{"formula": "EuAlF5", "sg": "Immm", "xc": "DFT-r2SCAN", "net spin moment [Bohr magnetons per atom]": 1.00}
{"formula": "RbBeCmF6", "sg": "P2_1/m, monoclinic", "xc": "r2SCAN shifted to the HSE06 gap", "direct absorption edge (α = 1 μm⁻¹) [eV]": 7.67, "computed absorption threshold measured from the band-gap energy [eV]": 0.12, "direct absorption edge (α = 10 μm⁻¹) [eV]": 9.34, "α_dir(589 nm) [per μm]": 0.00, "ideal solar conversion efficiency of a 0.5 micron thick PV cell without phonon-assisted absorption [%]": 0.0}